Calculated properties

Crystal & System & Functional & Remark & log10 of the uptake selectivity for Ru(0001) over HfO$_{2}$ (ratio of rates) at 150 °C & log10 of the uptake selectivity for Ru(0001) over HfO$_{2}$ (ratio of rates) at 250 °C \\
\hline
pair of bare Ru(0001) and, as its reference, amorphous HfO$_{2}$ with 6.7 OH/nm² & initial uptake of tricarbonyl(trimethylenemethane)ruthenium after the inhibitor butylphosphonic acid (100 Pa; a full layer wherever it stays), precursor supplied at 10 Pa & transition-state theory on rev-vdW-DF2//r2SCAN+rVV10 (no better than guessing on published processes) & this method missed its lab check on sticking probabilities; first steps on ideal surfaces, not a film's selectivity; one patch of a glass that a learned potential made; this approach missed its lab check on selectivity; uptake on HfO2 may be too high; uptake on Ru(0001) is rough & -43.6 & -35.4 \\